r2SCAN run on InGa3Bi (C2/m, #12) finished: smallest gallium–gallium separation d_min = 2.57 angstrom, nearest-neighbour bond length d(Ga–Bi) = 2.96 angstrom, nearest-neighbour bond length d(In–Ga) = 2.99 angstrom
r2SCAN shifted to the HSE06 gap run on SrRuF6 (R-3m) finished: real part of the refractive index at 589 nm with the electric field perpendicular to c = 1.67, refractive index along the c axis at 589 nm = 1.72
r2SCAN+rVV10 run on RaMgBiH (P3m1, #156) finished: ab-plane effective electron mass = 0.19 mₑ, electron effective mass along the c axis = 0.77 mₑ
r2SCAN shifted to the HSE06 gap run on Mn2GaCr3S8 (R-3m) finished: static refractive index n(0) = 2.77, electronic part of the relative permittivity (ε_el) = 7.69, index of refraction at 589 nm = 3.10, birefringence Δn at long wavelengths = 0.013, Δn at 589 nm = 0.006, threshold energy for direct absorption of 1 per micrometer = 2.26 eV
r2SCAN run on La4Ir2Pd (C2/m, #12) finished: rigidity modulus = 17.1 GPa, E = 46.3 GPa, Poisson's coefficient ν = 0.36, volumetric mass density = 8.42 g/cm³, B = 52.2 GPa, elastic anisotropy index Aᵁ = 0.32
r2SCAN shifted to the HSE06 gap + SOC run on BiRuTe (P21/c, #14) finished: index of refraction at 589 nm for light polarized 50° from the c-axis = 4.42, refractive index n along [010] at λ = 589 nm = 5.03, real part of the refractive index at 589 nm with the electric field 26° off the a axis = 5.72
r2SCAN run on UNi2Si2 (I4/mmm, #139) finished: ⟨q_Bader⟩(U) = 1.61 e, ⟨q_Bader⟩(Ni) = -0.59 e, ⟨q_Bader⟩(Si) = -0.21 e
r2SCAN run on CaRu4Si2 (Cmmm) finished: B_0 = 178 GPa
r2SCAN+rVV10 run on ordered RbGa0.5Al0.5Te2 (Fddd, #70) finished: E above hull = 47 meV/atom, cohesive energy per atom = 3.17 eV atom⁻¹, volumetric mass density = 4.24 g/cm³, E_form (SOC) = -0.854 eV atom⁻¹
r2SCAN run on Co3Zn (P4/mmm, #123) finished: smallest cobalt–cobalt separation d_min = 2.46 angstrom, smallest zinc–zinc separation d_min = 2.55 angstrom
r2SCAN run on double perovskite strontium copper tellurate finished: Cu 3d orbital occupancy per atom = 9.2, DOS-weighted average of E − E_VBM over occupied Cu 3d states = -2.20 eV, Te 5s orbital occupancy per atom = 0.7, DOS-weighted average of E − E_VBM over occupied Te 5s states = -9.95 eV, Te 5p orbital occupancy per atom = 1.2, DOS-weighted average of E − E_VBM over occupied Te 5p states = -6.03 eV
r2SCAN run on MgRuGa (Amm2) finished: elastic tensor component C11 = 235 GPa, elastic tensor component C12 = 99.5 GPa, elastic tensor component C13 = 65.4 GPa, elastic tensor component C22 = 203 GPa, elastic tensor component C23 = 94.8 GPa, elastic tensor component C33 = 246 GPa